With DFT (LDA), we obtain for Ca3Ru2 in P4132 (remark: doubtful: it includes the strain energy of another functional's geometry) a ΔH_f of 0.26 eV/atom.
Calculations on rhombohedral INNi3Sn2 in R3m with MACE-MPA-0 (machine-learned potential) yield a ΔH_f of 0.04 eV/atom.
With DFT-PBE, we obtain for tetragonal Al5CoNbTi in P4/mmm a ΔH_f of -0.29 eV/atom.
Calculations on rhombohedral AuCu4 in R-3m with PET-OMAD-S (machine-learned potential) yield a ΔH_f of 0.06 eV/atom.
Calculations on orthorhombic Al4Co6TaTi in Pmm2 with PET-OMat-S (machine-learned potential) yield a ΔH_f of -0.51 eV/atom.
With PBE+U, we obtain for Ni3PO4F3 in R3 a ΔH_f of -2.01 eV/atom.
With DFT-PBEsol, we obtain for rhombohedral Fe2O3 (ferric oxide) in R-3c a ΔH_f of -1.28 eV/atom. In experiments on Fe2O3 (α, R-3c), the formation enthalpy is -824.2 kJ/mol (298 K).
With rVV10, we obtain for trigonal NbSnTe4 in P3m1 a ΔH_f of -0.14 eV/atom.
Calculations on tetragonal Li5Sn7 in I4mm with PET-MAD-S 1.6 (machine-learned potential) yield a ΔH_f of -0.15 eV/atom.
With PBE+D3(BJ), we obtain for trigonal SSeSn in P3m1 a ΔH_f of -0.45 eV/atom.
With DFT-PBE, we obtain for monoclinic AlB2Co2La2 in C2/c a ΔH_f of -0.26 eV/atom.
Calculations on Ni3RhAl4 in Im-3m with DFT-PBE yield a ΔH_f of -0.74 eV/atom.